First-principles data

Within HSE06+D3, LuOF [P4/nmm] is found to have a formation energy of -4.01 eV/atom.

Within r2SCAN meta-GGA, Fe3NbN4 [Pm-3m] is found to have a net magnetic moment of 0.00 μB/atom.

ScAl2Si [P4/nmm] was studied in DFT (PBE), where its formation energy equals -0.37 eV/atom.

Sc3Hg4C [P21/m] was studied in r2SCAN meta-GGA, where its density equals 9.71 g/cm³, its energy above competing phases equals 18 meV/atom, its cohesive energy equals 3.09 eV/atom and its states at Fermi level equals 0.59 per eV per atom.